| compound | system | theory | remark | result |
|---|---|---|---|---|
| adsorbate-free RuAl(110) | ordered monolayer of the thiol C6HF5S (R-SH → RS* + ½ H2, R = pentafluorophenyl), 3.19 molecules per nm², 2 per cell | rev-vdW-DF2 | this kind of calculation missed its lab check; r2SCAN+rVV10's magnetism here may be an artefact; such changes were mostly too negative | change in work function on coating 0.26 eV |
| reaction Al(C2H5)(acac)* → Al(C2H5)* + acac* on Al-terminated NiAl(100) | acac: acetylacetonate | optB88-vdW//rev-vdW-DF2 | the same calculation in rev-vdW-DF2 missed its lab check; the saddle has no imaginary mode on a rigid slab | activation barrier from the adsorbed reactant 1.00 eV |